monoclinic LiTiF5 in C2/c, #15, H_i center
functional: r2SCAN with HSE06 band edges
luminescence band width at 300 K for capture of a hole by the defect with charge 0: 0.62 eV

hexagonal Sr3SbBO3 in P6_3/mmc, #194, V_Sb center
functional: r2SCAN with HSE06 band edges
full width at half maximum of the emission band at 300 K for electron capture at charge +2: 0.40 eV